Simulation summary

polar Pca2₁ ZrO2 containing La on 6.25% of cation sites together with compensating O-site vacancies on 1.56% of O sites, coherent with the (111) plane of the polar phase at -1% biaxial strain, in its own most stable orientation, one SQS supercell (Zr30La2O63) | LDA (remark: not checked against measurements) | short lattice constant of the pseudocubic cell: 5.024 angstrom | median of the three pseudocubic lattice parameters: 5.069 angstrom | length of the longest pseudocubic cell edge: 5.213 angstrom
Si(SiH3)2F-SiH3 + HF2⁻ + NH4⁺ (aqueous Si–Si cleavage, Si cluster model), associative route in 1 M pre-associated etchant with 3 extra explicit solvent waters | PBE0-D3(BJ)/SMD//B3LYP-D4 (remark: this method missed its lab check) | Gibbs energy of activation at 25 °C taken as the largest increase from the reactants or any preceding minimum: 94.1 kJ/mol | per-bond log10 TST rate (rate in s⁻¹) for 1 M preassociated etchant at T = 25 °C: -3.7